Zr2Mo2C3As (P6_3/mmc, No. 194) by DFT (PBEsol) → K_0 245 GPa
Co2ZnB2 (Pmmn, No. 59) by r2SCAN meta-GGA → K_0 209 GPa
TiWO5 (Cc, No. 9) by r2SCAN meta-GGA → K_0 39 GPa
Fe2Cr4O15 (P1, No. 1) by r2SCAN+U+rVV10 → K_0 23 GPa
Sb4SiS8 (F-43m) by r2SCAN meta-GGA → K_0 40 GPa
GdTeBr (Pnma, No. 62) by r2SCAN+rVV10 → K_0 39 GPa
LiPt2Al4 (R-3m, No. 166) by r2SCAN meta-GGA → K_0 139 GPa
paradamite (Zn2(AsO4)(OH)) by r2SCAN meta-GGA → K_0 68 GPa
BaCHF2 (P-1) by r2SCAN+rVV10 → K_0 53 GPa
SrPtTe (P2_13, No. 198) by r2SCAN meta-GGA → K_0 60 GPa
Pt2ZrAl (P63/mmc) by DFT (PBEsol) → K_0 195 GPa
Li18ScHf3Zr5N17 (P1, No. 1) by r2SCAN meta-GGA → K_0 131 GPa
Sc2Co3Ga (P6_3/mmc, No. 194) by r2SCAN meta-GGA → K_0 122 GPa
MnInF3 (Pm-3m) by r2SCAN+U → K_0 74 GPa
Li5V4B10F2 (R-3m, No. 166) by r2SCAN meta-GGA → K_0 105 GPa
KIn4As3Se2 (P-4m2, No. 115) by r2SCAN+rVV10 → K_0 43 GPa